Q: What does r2SCAN shifted to the HSE06 gap give for tetragonal YPmNa₂F₈ (space group I4̄m2)?
A: The real part of the refractive index at 589 nm with the electric field perpendicular to c is 1.47 and the n (E ∥ c, λ = 589 nm) is 1.48.

Q: What does r2SCAN+rVV10 give for orthorhombic SnPb₂S₃ (space group Imm2)?
A: The number of electrons in occupied 6s states per Pb atom is 1.9, the band center ε_6s − E_VBM of occupied Pb states is -7.87 eV, the number of electrons in occupied 6p states per Pb atom is 1.5, the number of electrons in occupied 5s states per Sn atom is 1.9, the band center ε_5s − E_VBM of occupied Sn states is -5.94 eV and the number of electrons in occupied 5p states per Sn atom is 1.6.

Q: What does DFT-r2SCAN give for Ta4RhC2 (space group Cmcm)?
A: The unscreened free-carrier plasma energy ħω_p is 3.52 eV, the smallest principal value of unscreened ħω_p is 2.63 eV, the lowest bulk plasmon energy is 21.98 eV, the solar-weighted absorptance of an optically thick sample is 41 %, the visible light transmittance of a 10 nm film is 22 % and the width of the hyperbolic region is 0.00 eV.

Task: estimate the DFT-r2SCAN result for cubic GaPtMo₃N (space group P2₁3).
Answer: density of states at the Fermi level with spin-orbit coupling 0.59 per eV per atom

Q: What does DFT-r2SCAN give for Nb6Mo5Cu (space group Immm)?
A: The ε″ (interband, 0.5 eV) is 132, the ε″ (interband, 0.75 eV) is 88, the ε″ (interband, 1 eV) is 67, the ε″ (interband, 1.25 eV) is 52, the ε″ (interband, 1.5 eV) is 41 and the ε″ (interband, 2 eV) is 31.

Task: estimate the DFT-r2SCAN result for cubic Ir₄Ca₃Ge₄ (space group I4̄3m).
Answer: average volume of calcium atoms by Bader partitioning 14.3 Å^3, average volume of iridium atoms by Bader partitioning 24.5 Å^3 and average volume of germanium atoms by Bader partitioning 19.2 Å^3

Task: estimate the DFT-r2SCAN result for orthorhombic Au₄Ag (space group Immm).
Answer: ρ × λ (worst axis) 10.4 ×10⁻¹⁶ Ω m²

Q: What does r2SCAN+U shifted to the HSE06 gap give for orthorhombic Rb₂CrCl₅·H₂O (space group Pnma)?
A: The n(0) is 1.69, the ion-clamped dielectric constant is 2.86, the n at 589 nm is 1.72, the Δn(λ → ∞) is 0.049, the Δn(589 nm) is 0.055 and the νd is 31.

Q: What does r2SCAN+rVV10 give for monoclinic ThLi₂K₂Te₄ (space group C2/m)?
A: The conduction-band effective mass is 0.69 m_0.

Task: estimate the DFT-r2SCAN result for Sr4Zn2GaSi5 (space group P-6m2).
Answer: wavelength of the dip in reflectivity 560 nm and reflectivity at the dip 33 %

Q: What does DFT-r2SCAN give for LiTlSeO4 (space group P63)?
A: The principal component of the electric field gradient at the lithium site is 0.056 ×10²¹ V/m², the EFG asymmetry (Li) is 0.00, the magnitude of the Li quadrupole coupling constant is 0.054 MHz, the highest Li NQR frequency is 0.027 MHz, the principal component of the electric field gradient at the thallium site is -4.76 ×10²¹ V/m² and the EFG asymmetry (Tl) is 0.00.

Q: What does DFT-r2SCAN give for Zr5Fe4Zn (space group P4/mmm)?
A: The ε″ (interband, 3 eV) is 19 and the ε″ (interband, 5 eV) is 11.

Q: What does r2SCAN with spin–orbit coupling give for monoclinic Ca₂SrBr₆ (space group C2/m)?
A: The spin-orbit-induced spin splitting in the valence band is 0.00 meV, the spin-splitting coefficient αVB is 0.00 eV Å, the conduction band spin-splitting energy is 0.00 meV and the conduction-band spin-splitting coefficient α is 0.00 eV Å.

Q: What does r2SCAN with spin–orbit coupling give for rhombohedral PtMgLa₂O₆ (space group R3̄)?
A: The spin-orbit-induced spin splitting in the valence band is 0.00 meV, the spin-splitting coefficient αVB is 0.00 eV Å, the conduction band spin-splitting energy is 0.00 meV and the conduction-band spin-splitting coefficient α is 0.00 eV Å.

Task: estimate the DFT-r2SCAN result for monoclinic TaHf₅C₄ (space group C2/m).
Answer: ρ × λ (worst axis) 30.9 ×10⁻¹⁶ Ω m²

Task: estimate the r2SCAN+rVV10 result for monoclinic C₂₀H₂₈Na₂O₂₆Zn (space group C2/m).
Answer: conduction-band effective mass 6.20 m_0

Q: What does r2SCAN with spin–orbit coupling give for triclinic CrMnO₃ (space group P1̄)?
A: The magnetic anisotropy constant K is 1.75 MJ/m³ and the MAE is 0.27 meV per magnetic atom.

Q: What does DFT-r2SCAN give for tetragonal Au₃Hf₂ (space group I4/mmm)?
A: The Re εr at 633 nm wavelength is 1.4 and the Im(ε) at 633 nm is 18.

Q: What does DFT-r2SCAN give for Ti6SiC4 (space group Cmcm)?
A: The interband ε2 averaged over 800–2500 nm is 26.

Q: What does DFT-r2SCAN give for tetragonal AlPd₉Hf₂ (space group P4/mmm)?
A: The abs. cross section per particle volume (small sphere in water, 400–700 nm) is 8.7 μm²/μm³ and the abs. cross section per particle volume (small sphere in water, 700–1350 nm) is 2.4 μm²/μm³.

Q: What does DFT-r2SCAN give for trigonal K₂PaP₂O₈ (space group P3̄)?
A: The conduction-band effective mass is 11.00 m_0.

Task: estimate the r2SCAN+rVV10 result for Sn4GeS6 (space group Cc).
Answer: n-type DOS effective mass 1.4 m_0, effective density of states for electrons at room temperature 4.1e+19 cm^-3, energy separation between the two lowest conduction bands 0.00 eV, hole mass 1.8 m_0, hole DOS effective mass 4.2 m_0 and effective density of states in the valence band at room temperature 2.1e+20 cm^-3

Q: What does DFT-r2SCAN give for Sn-119 Mossbauer data on rhombohedral BiCm₃Sn₄O₁₄ (space group R3̄m)?
A: The average isomer shift relative to CaSnO₃ or SnO₂ is 0.13 mm/s.

Q: What does DFT-r2SCAN give for LiSr3NbO6 (space group R-3c)?
A: The principal component of the electric field gradient at the lithium site is -0.061 ×10²¹ V/m², the EFG asymmetry (Li) is 0.00, the magnitude of the Li quadrupole coupling constant is 0.059 MHz, the highest Li NQR frequency is 0.030 MHz, the principal component of the electric field gradient at the strontium site is -4.20 ×10²¹ V/m² and the EFG asymmetry (Sr) is 0.78.

Q: What does r2SCAN+U give for rhombohedral ZrMn₂CaO₆ (space group R3)?
A: The average volume per atom is 11.6 Å³ per atom.

Q: What does DFT-r2SCAN give for monoclinic Zn₄CuPt (space group C2/m)?
A: The ωp is 7.72 eV, the root mean square (RMS) electron velocity on the Fermi surface is 10.5 ×10⁵ m/s, the product of resistivity and mean free path is 8.94 ×10⁻¹⁶ Ω m², the smallest principal plasma frequency is 7.33 eV, the max. plasma freq. is 7.98 eV and the resistivity–mean free path product along the best axis is 8.42 ×10⁻¹⁶ Ω m².

Task: estimate the DFT-r2SCAN result for NpFe2Si2 (space group I4/mmm).
Answer: shortest Fe–Si distance 2.34 angstrom and shortest Np–Si distance 3.09 angstrom

Q: What does DFT-r2SCAN give for monoclinic Al₂Zn₂Cu₅ (space group C2/m)?
A: The ωp is 7.70 eV, the root mean square (RMS) electron velocity on the Fermi surface is 11.8 ×10⁵ m/s, the product of resistivity and mean free path is 10.3 ×10⁻¹⁶ Ω m², the smallest principal plasma frequency is 6.68 eV, the max. plasma freq. is 8.29 eV and the resistivity–mean free path product along the best axis is 9.09 ×10⁻¹⁶ Ω m².

Task: estimate the DFT-r2SCAN result for orthorhombic Au₂CuNi (space group Cmmm) (remark: metallic, and in good metals electrons carry most of the heat).
Answer: bulk modulus divided by modulus of rigidity 3.83, speed of longitudinal sound waves 3.87 km/s, transverse speed of sound 1.70 km/s, mean sound speed 1.92 km/s, T_Debye 236 K and minimum lattice thermal conductivity κ_min 0.69 W m⁻¹ K⁻¹

Q: What does DFT-r2SCAN give for orthorhombic Al₂ZrSc₅ (space group Pbam)?
A: The electronic density of states at the Fermi level N(EF) is 0.94 per eV per atom.

Task: estimate the r2SCAN+U result for orthorhombic Ti₂AlO₅ (space group Cmcm).
Answer: θCW 389 K

Task: estimate the r2SCAN+U shifted to the HSE06 gap result for hexagonal Ni₄CaCs₅F₁₅ (space group P6₃/mmc).
Answer: absorption threshold for vertical transitions at α = 1 μm⁻¹ 6.51 eV, calculated absorption onset relative to the band gap 0.18 eV, absorption threshold for vertical transitions at α = 10 μm⁻¹ 7.91 eV, 589 nm absorption coefficient due to k-conserving transitions 0.00 per μm and ideal solar cell efficiency for a 0.5 μm thick absorber with direct absorption only 0.0 %